{"compound": "LiInSi2O6", "space_group": "C2/c", "method": "DFT-r2SCAN", "density ρ [g/cc]": 4.03, "formation energy with respect to competing phases [meV per atom]": 0, "cohesive energy of the solid [eV atom⁻¹]": 5.69}
{"compound": "Bi2 Ir1 Rh1 Ti2", "space_group": "P-4m2, tetragonal", "system": "compare: mixture", "method": "DFT-PBE", "DFT-PBE atomic volume [Å³/atom]": 20.77, "ΔE_f (PBE) [eV atom⁻¹]": -0.472}